Simulation summary

Q: What does r2SCAN give for BrLi<sub>5</sub>O<sub>6</sub> (space group C2/m)?
A: The m<sub>e</sub>* is 0.94 mₑ.

Task: estimate the r2SCAN+rVV10 result for Ta<sub>2</sub>Te<sub>6</sub>W (space group C2/m).
Answer: Te 5p orbital occupancy per atom 4.2 and centre of gravity of the occupied Te 5p states with respect to the Fermi energy -3.29 eV

Task: estimate the r2SCAN result for Al<sub>2</sub>Pd<sub>3</sub>Zr<sub>3</sub> (space group P6<sub>3</sub>/mcm).
Answer: CIE 1976 lightness 80, a* value 0.00, b* 3 and metric chroma C*<sub>ab</sub> 3

Q: What does r2SCAN give for ScHf2ZrP4 (space group P2/m)?
A: The density of states at the Fermi energy including spin-orbit interaction is 0.38 per eV per atom and the E<sub>coh</sub> (SOC) is 5.91 eV/atom.

Q: What does r2SCAN+U give for RbBa2Ni2F11 (space group I4/mmm)?
A: The formation enthalpy is -2.97 eV/atom.

Q: What does r2SCAN+rVV10 give for C3H7NO2 (space group P212121)?
A: The C 2p orbital occupancy per atom is 2.6, the mean energy of the filled carbon 2p states measured from the valence band edge is -4.96 eV, the H 1s orbital occupancy per atom is 0.6, the mean energy of the filled hydrogen 1s states measured from the valence band edge is -5.63 eV, the O 2p orbital occupancy per atom is 4.7 and the mean energy of the filled oxygen 2p states measured from the valence band edge is -2.31 eV.

Q: What does r2SCAN give for CaHfNi10 (space group Pmmm)?
A: The total spin mag. moment incl. SO coupling is 3.97 μB per formula unit.

Task: estimate the r2SCAN result for B<sub>7</sub>Fe<sub>2</sub> (space group Pbam).
Answer: interband imaginary permittivity ε″ at 0.5 eV 43, interband imaginary permittivity ε″ at 0.75 eV 31, interband imaginary permittivity ε″ at 1 eV 27, interband imaginary permittivity ε″ at 1.25 eV 23, interband imaginary permittivity ε″ at 1.5 eV 21 and interband imaginary permittivity ε″ at 2 eV 18

Task: estimate the r2SCAN+U result for BaF<sub>9</sub>Mn<sub>2</sub>Rb<sub>3</sub> (space group P-3m1).
Answer: average volume per atom 18.3 Å3/atom

Task: estimate the r2SCAN+rVV10 result for AgPdTe4 (space group P2/m).
Answer: average volume per atom 25.6 Å3/atom

Task: estimate the r2SCAN result for AmNbO<sub>4</sub> (space group P2/c).
Answer: electron density-of-states effective mass 9.6 mₑ, N<sub>c</sub> at 300 K 7.5e+20 per cm³, gap to the next-higher conduction band in the same spin channel 1.17 eV, m<sub>h</sub>* 27 mₑ, valence-band density-of-states effective mass 29 mₑ and hole effective density of states (Nv) at 300 K 4e+21 per cm³

Q: What does r2SCAN give for B<sub>4</sub>Pt<sub>4</sub>Sr (space group I4/m)?
A: The interband imaginary permittivity ε″ at 0.5 eV is 41, the interband imaginary permittivity ε″ at 0.75 eV is 43, the interband imaginary permittivity ε″ at 1 eV is 32, the interband imaginary permittivity ε″ at 1.25 eV is 29, the interband imaginary permittivity ε″ at 1.5 eV is 24 and the interband imaginary permittivity ε″ at 2 eV is 20.